DFT results

Crystal & Symmetry & Method & Result \\
\hline
Pd$_3$PtGa & Pnma, No. 62 & r2SCAN & electric field gradient (EFG) V$_{zz}$ at gallium nuclei 5.63 ×10²¹ V/m²; quadrupole asymmetry parameter for gallium 0.06; Ga quadrupolar coupling constant C$_Q$ (absolute value) 23.3 MHz; highest ν$_{NQR}$(Ga) 11.7 MHz \\
CaAg$_2$O$_4$ & I4$_1$/a, No. 88 & r2SCAN & G-modulus 49.3 GPa; Young's modulus (Y) 129 GPa; Poisson's ratio 0.31; crystal density 5.99 g/cm³; bulk modulus 108 GPa; A^U 0.73 \\
CsKBeBr4 & P21/m & r²SCAN+rVV10 & m*$_{DOS}$ (electrons) 0.34 m_e; effective density of states in the conduction band at 300 K 5.1e+18 per cm³; energy of the next conduction band above the lowest one 0.99 eV; m$_h$ 2.1 m_e; hole DOS effective mass 4.6 m_e; effective density of states in the valence band at 300 K 2.5e+20 per cm³ \\
Sr$_2$Eu$_2$As$_2$O & I4/mmm, No. 139 & r²SCAN+rVV10 & heat of formation -1.91 eV atom⁻¹ \\